Computed values

cubic C in Fd$\bar{3}$m, no. 227, pair made of substitutional Mg and a native C interstitial, charge -1, C1 but nearly Cs symmetry, further mode above the host's phonon bands: the 3rd highest of 3, largest on a C with 4 C as neighbours by r²SCAN → harmonic wavenumber 1421 cm-1
the gas-phase protolysis Ti(OH)2Br2 + H2O → Ti(OH)3Br + HBr by PW6B95-D3(BJ)//ωB97X-D3(BJ) (remark: the same calculation in ωB97M-V missed its lab check on transition metals' reaction enthalpies) → reaction enthalpy at 298 K 23.0 kJ/mol